BEEF-vdW predicts that P-site Sb in Ni8In2P in P4/mmm, no. 123 (site fraction 1/4) has a density of states within about 0.4 eV of the Fermi energy of 0.857 states/eV per atom.
r2SCAN+rVV10 gives ordered ZnS0.25Se0.5Te0.25 in Amm2, no. 38 a calculated bandgap of 1.03 eV.
GGA-PBEsol predicts that Pd8Al in I4/mmm, no. 139 has a density of states within about 0.2 eV of the Fermi energy of 1.072 states/eV per atom, a modulus of rigidity (Hill average) of 56.70 GPa, a Young's modulus (Voigt–Reuss–Hill average) of 155.4 GPa, a C11 of 300.2 GPa, a C12 of 118.9 GPa and a C13 of 180.4 GPa.
r²SCAN gives O substituting for N (site 2 of 3) in Zr3Nb2MoN6 in P-6m2 (4.17% O) a unit-cell parameter a of 3.037 Å, a cell parameter along the c axis of 16.80 Å, a doped-site bond distance d_avg, averaged over the 6 nearest neighbours of 2.280 Å and a change in average atomic volume of 0.103 %.
SCAN gives Hf-site Lu in Ba3Hf2O7 in I4/mmm, no. 139 (site fraction 1/4) a largest on-site spin moment of 0.204 μB.
r²SCAN gives a neutral S monovacancy (site 1 of 3) in ordered Mg0.25Cd0.75S0.75Se0.25 in P3m1, no. 156 (supercell of 32 atoms) a mean outward displacement of first-shell atoms from the defect site of -0.181 Å and a maximum atomic displacement in the host lattice of 0.836 Å.
r²SCAN gives a neutral La-on-Ag antisite in La2AgGa2 in C2/m (30-atom cell) a density of states within about 0.4 eV of the Fermi energy of 0.760 states/eV per atom.
PET-OMat-S+D3(BJ) (machine-learned potential) predicts that the BeZn3Se4 (100) surface in I-42m, no. 121 (13.8 Å thick) has a γ_surf of 1.26 J/m2.
CHGNet 0.3.0 (machine-learned potential) predicts that the V4W5 (010) surface in C2/m, no. 12 (6.5 Å thick) has a γ_surf of 2.26 J/m2.
PET-OMAD-S (machine-learned potential) gives Sc5SeS5 in C2/m, no. 12 a min. optical phonon freq. at Γ (imag. as negative) of 99.57 cm-1.
HSE predicts that a neutral O monovacancy (site 5 of 10) in NbSeO5 in P1, no. 1 (supercell of 28 atoms) has a calculated largest eigenvalue gap in the neighborhood of the Fermi level of 4.204 eV and a calculated energy separation between the highest filled and lowest empty states of 4.204 eV.
SevenNet-0 (machine-learned potential) gives neutral Cu on the Au site in AuCu3Sn4 in P-3m1, no. 164 (pure-element reservoirs, 48-atom supercell) an energy of formation of 0.43 eV.
r2SCAN+rVV10 predicts that the MnAu6Ag2 (001) surface in C2/m, no. 12 (16.4 Å thick) has a net magnetization of 0.51 μB per atom.
AM05 gives Mn-site Re in Mn3Al10 in P6_3/mmc, no. 194 (site fraction 1/6) (remark: doubtful: it includes the strain energy of another functional's geometry) a substitutional energy of 0.18 eV.
GGA-PBEsol predicts that SnSiCo6Ge4 in P6/mmm, no. 191 has an atomic volume of 13.7 A^3/atom.
r²SCAN gives Pb4SnSe2Te3 in C2/m, no. 12 (remark: doubtful) a m_h* (harmonic average over directions) of 0.110 mₑ.
SCAN+rVV10 gives Mg-site W in karrooite (MgTi2O5) in Cmcm, no. 63 (site fraction 1/6) (remark: doubtful: it includes the strain energy of another functional's geometry) a substitutional energy of 5.63 eV.
r2SCAN+SOC gives Ta-site Nb in Ta4CuGa in P4/mcc, no. 124 (site fraction 1/16) (remark: doubtful: it includes the strain energy of another functional's geometry) a substitutional energy of 0.04 eV.
r²SCAN predicts that SiC in P3m1, no. 156 has a unit-cell parameter a of 3.077 Å and a cell parameter along the c axis of 12.59 Å.
GGA-PBEsol gives the CdGaAsS (11-20) surface in R3m, no. 160 (12.1 Å thick) an EA of 4.12 eV.
PET-OMat-S (machine-learned potential) predicts that V3Sn5Ge in C2, no. 5 has a S-wave velocity of the polycrystalline material of 2.558 km/s and an elastic Debye temperature θ_D of 317.4 K.
r²SCAN gives a neutral Al vacancy in Ga2AlN2P in P63mc (36-atom cell) a density of states within about 0.4 eV of the Fermi energy of 0.190 states/eV per atom.
GGA-PBEsol predicts that the TiWN2 (11-20) surface in P3m1, no. 156 (6.1 Å thick) has a work function Φ of 3.64 eV.
GGA-PBEsol predicts that Pb-site Au in PbO2 in Pnma, no. 62 (site fraction 1/8) has a substitutional energy of 3.20 eV.
GGA-PBEsol gives a neutral Si interstitial in Ba3Cu2Si4 in C2/m, no. 12 (pure-element reservoirs, 27-atom supercell) an energy of formation of 0.65 eV.
GGA-PBEsol predicts that the (110) surface of NbN in I41md (7.1 Å film) has an EA of 2.74 eV.
DFT-LDA predicts that the Cr2Ta2C3 (001) surface in C2/m, no. 12 (9.7 Å thick) (remark: doubtful: it includes the strain energy of another functional's geometry) has a γ_surf of 2.86 J/m2.
GGA-PBEsol predicts that a neutral Mg monovacancy (site 2 of 5) in Mg15Mn in P-6m2, no. 187 (48-atom supercell, Mg-rich conditions) has an energy of formation of 0.76 eV.
GGA-PBEsol gives a neutral Cl monovacancy (1-fold site) in CsCl2 in P-1, no. 2 (supercell of 30 atoms) a mean outward displacement of first-shell atoms from the defect site of 0.323 Å and a maximum atomic displacement in the host lattice of 0.324 Å.
HSE predicts that a (010)-oriented surface of cobaltite (CoAsS) (16.5 Å thick) has a mean nearest-neighbour distance of 2.241 Å, a film thickness t from the outermost nuclear positions of 15.12 Å and a shortest interatomic contact of 2.138 Å.
r²SCAN gives a (11-20) film of ScCuO2 (about 10 Å thick, with In for the outermost Sc) a VBM depth below vacuum of 4.43 eV.
PET-MAD-S 1.6 (machine-learned potential) gives ordered AgCNTe0.5S0.5 in Pmn2_1, no. 31 a formation energy of 0.27 eV/atom.